First-principles data

formula  system  theory  remark  result
NH₂OH-induced Si-O bond rupture in the Si(OH)₃-OSiH₃ cluster model of SiO₂ in aqueous media with the reagent's O as the donor atom  3 extra explicit H2O, [etchant] = 1 M, associative alternative to the lowest pathway found  ωB97M-V/SMD//B3LYP-D4  this method missed its lab check  Gibbs free energy barrier at 25 °C (largest rise from the reactants or any preceding minimum) 89.2 kJ/mol
the aqueous cleavage of the Si-N bond of Si(OPO(OH)2)(OH)2-NHSiH3 (a cluster model of nitride in phosphoric acid) by HF with H3O⁺  3 further explicit waters, etchant at 1 mol/L, its parts already together, associative path  ωB97M-V/SMD//B3LYP-D4  this method missed its lab check; ωB97M-V's Si-N barriers are far below those from measured etch rates  Gibbs free energy barrier at 25 °C (largest rise from the reactants or any preceding minimum) 15.8 kJ/mol; log10 of the reaction rate per bond in 1/s from the Eyring equation at 25 °C with the preassociated etchant complex at 1 M 10.0
the aqueous oxidation of the Si-H bond of Si(OH)F2-H by peracetic acid  3 further explicit waters, etchant at 1 mol/L, multistep oxidation  DLPNO-CCSD(T)/CBS//B3LYP-D4 plus ωB97M-V/SMD solvation  this method missed its lab check  Gibbs free energy barrier at 25 °C (largest rise from the reactants or any preceding minimum) 84.2 kJ/mol; log10 of the Eyring rate constant per bond (s⁻¹) at 25 °C and 1 M etchant -2.0
Si–N bond cleavage by HF together with H₃O⁺ in the silicon nitride cluster model SiF₃-NH₂ in aqueous solution  reactants plus 3 explicit H2O, preformed etchant complex conc. 1 M, associative mechanism  LC-ωPBE-D3(BJ)/SMD//B3LYP-D4  this method missed its lab check; ωB97M-V's Si-N barriers are far below those from measured etch rates  Gibbs free energy barrier at 25 °C (largest rise from the reactants or any preceding minimum) 80.8 kJ/mol; log10 of the reaction rate per bond in 1/s from the Eyring equation at 25 °C with the preassociated etchant complex at 1 M -1.4
the aqueous cleavage of the Ge-S bond of Ge(OH)3-SGeH3 (a cluster model of sulfur-passivated germanium) by H3PO4  3 further explicit waters, etchant at 1 mol/L, a second alternative to the lowest path found, associative path  ωB97M-V/C-PCM//B3LYP-D4  this method missed its lab check  Gibbs free energy barrier at 25 °C (largest rise from the reactants or any preceding minimum) 106.0 kJ/mol
aqueous cleavage of the Ge-O bond of Ge(OH)3-OSiH3 (a cluster model of SiGe's oxide) by two HF  reactants plus 3 explicit H2O, preformed etchant complex conc. 1 M, associative mechanism  r²SCAN-D4/SMD//B3LYP-D4  this method missed its lab check  Gibbs free energy barrier at 25 °C (largest rise from the reactants or any preceding minimum) 35.1 kJ/mol; log10 of the reaction rate per bond in 1/s from the Eyring equation at 25 °C with the preassociated etchant complex at 1 M 6.6
H₃PO₄-induced splitting of SiF₃-OSi(OH)₃ (SiO₂ model cluster) at its Si–O bond with H₃O⁺ as co-reactant under aqueous conditions  associative route in 1 M pre-associated etchant with 3 extra explicit solvent waters, an alternative to the lowest-lying route located  PBE0-D3(BJ)/SMD//B3LYP-D4  this method missed its lab check  Gibbs free energy barrier at 25 °C (largest rise from the reactants or any preceding minimum) 48.9 kJ/mol
the aqueous cleavage of the Si-O bond of Si(CH3)(OH)2-OH (a cluster model of a low-k organosilicate) by HF2⁻  3 further explicit waters, etchant at 1 mol/L, an alternative to the lowest path found, associative path  ωB97M-V/C-PCM//B3LYP-D4  this method missed its lab check  Gibbs free energy barrier at 25 °C (largest rise from the reactants or any preceding minimum) 66.5 kJ/mol
Si-O bond breaking by aqueous F⁻/NH₄⁺ etchant in the Si(CH₃)(OH)₂-OSiH₃ cluster model of low-k carbon-doped oxide  reactants plus 3 explicit H2O, preformed etchant complex conc. 1 M, associative mechanism  r²SCAN-D4/SMD//B3LYP-D4  this method missed its lab check  Gibbs free energy barrier at 25 °C (largest rise from the reactants or any preceding minimum) 58.7 kJ/mol; log10 of the reaction rate per bond in 1/s from the Eyring equation at 25 °C with the preassociated etchant complex at 1 M 2.5
SiH₂-Si + HF reaction in water (Si–Si cleavage, (100)-like edge of the H-capped Si10 cage)  with 3 extra water molecules treated explicitly, 1 mol L⁻¹ etchant, direct pathway involving no adduct  ωB97M-V/SMD//B3LYP-D4  this method missed its lab check  Gibbs free energy barrier at 25 °C (largest rise from the reactants or any preceding minimum) 108.4 kJ/mol; log10 of the Eyring rate constant per bond (s⁻¹) at 25 °C and 1 M etchant -6.2; per-bond log_10(k_TST/L mol⁻¹ s⁻¹) at 25 °C in the dilute limit -6.2
the aqueous cleavage of the Si-N bond of Si(CH3)2(NH2)-NHSiH3 (a cluster model of SiCN) by HF2⁻  3 further explicit waters, etchant at 1 mol/L, associative path  ωB97M-V/C-PCM//B3LYP-D4  this method missed its lab check; probably overstates the barrier, as another protonated group would leave first; ωB97M-V's Si-N barriers are far below those from measured etch rates  Gibbs free energy barrier at 25 °C (largest rise from the reactants or any preceding minimum) 76.6 kJ/mol; log10 of the Eyring rate constant per bond (s⁻¹) at 25 °C and 1 M etchant -0.6
aqueous cleavage of the Si-F bond of Si(OSiH3)3-F (a cluster model of fluorinated SiO2) by acid hydrolysis with H3O⁺  3 extra explicit H2O, [etchant] = 1 M, associative alternative to the lowest pathway found  r²SCAN-D4/SMD//B3LYP-D4  this method missed its lab check; probably too high, as the hydronium must stay beside the bond  Gibbs free energy barrier at 25 °C (largest rise from the reactants or any preceding minimum) 102.6 kJ/mol
reaction in water in which peracetic acid oxidizes the Si–Si bond of SiH₂(OH)–SiH₂F (a molecular model of silicon)  with 3 extra water molecules treated explicitly, 1 mol L⁻¹ etchant, oxidation via a multistep mechanism  r²SCAN-D4/SMD//B3LYP-D4  this method missed its lab check  Gibbs free energy barrier at 25 °C (largest rise from the reactants or any preceding minimum) 21.8 kJ/mol; log10 of the Eyring rate constant per bond (s⁻¹) at 25 °C and 1 M etchant 9.0
Si–N bond-breaking reaction between HF and Si(NHSiH₃)₂(OH)-NHSiH₃ (silicon nitride in the cluster approximation) under aqueous conditions  3 extra explicit H2O, [etchant] = 1 M, associative alternative to the lowest pathway found  ωB97M-V/C-PCM//B3LYP-D4  this method missed its lab check; ωB97M-V's Si-N barriers are far below those from measured etch rates  Gibbs free energy barrier at 25 °C (largest rise from the reactants or any preceding minimum) 58.9 kJ/mol
aqueous oxidation of the Si-H bond of Si(SiH3)(PH2)(OH)-H (a cluster model of silicon with phosphorus) by HO2⁻  with 3 extra water molecules treated explicitly, 1 mol L⁻¹ etchant, oxidation via a multistep mechanism  ωB97M-V/C-PCM//B3LYP-D4  this method missed its lab check; probably too high, as this functional overestimates saddles with a long O-O bond  Gibbs free energy barrier at 25 °C (largest rise from the reactants or any preceding minimum) 56.7 kJ/mol; log10 of the Eyring rate constant per bond (s⁻¹) at 25 °C and 1 M etchant 2.9
aqueous cleavage of the Si-O bond of Si(CH=CH2)(OH)2-OSiH3 (a cluster model of a low-k film or a silane's monolayer) by acid hydrolysis with H3O⁺  1 M etchant, 3 more waters treated explicitly, associative channel  PBE0-D3(BJ)/SMD//B3LYP-D4  this method missed its lab check; a structure keeps a stray imaginary mode; probably too high, as the hydronium must stay beside the bond  Gibbs free energy barrier at 25 °C (largest rise from the reactants or any preceding minimum) 87.2 kJ/mol; log10 of the Eyring rate constant per bond (s⁻¹) at 25 °C and 1 M etchant -2.5